{"formula": "rhombohedral Li2HgZnF6", "sg": "R3, #146", "xc": "r2SCAN", "ΔE_f [eV per atom]": -2.50}
{"formula": "orthorhombic SrNi", "sg": "Cmcm, #63", "xc": "r2SCAN", "L* value": 74, "color coordinate a*": 0.00, "b*": -4, "CIELAB chroma C*": 4}
{"formula": "tetragonal UOs4B4", "sg": "I41/acd, #142", "xc": "r2SCAN", "net magnetization [μB per atom]": 0.00}
{"formula": "tetragonal Li5La5Si4N12", "sg": "P-4b2, #117", "xc": "r2SCAN", "number of electrons in occupied 2p states per N atom": 4.3, "VBM-referenced center of mass of the occupied N 2p partial DOS [eV]": -1.84}